NdOCl (P4/nmm), Cl on O's site | r2SCAN with HSE06 band edges (remark: further charges may be stable) | N_unpaired (q = +1) 0.00 | N_unpaired (q = 0) 1
C9H11ClCuN6 (Pmn21), (100) surface, ending in CuC3N2H3Cl over H, from the bulk band edges | HSE06 | EA 3.32 eV
HfSe3 (P21/m, monoclinic), (10-1) surface, a half layer of Se termination above Hf, a half layer of Se and Se | r2SCAN+rVV10 | isotropic surface stress f (tensile positive) 0.2 N/m
SrIr2P2 (P3221), (0001) surface, ending in half a plane of Ir over P | r2SCAN | isotropic surface stress f (tensile positive) 0.7 N/m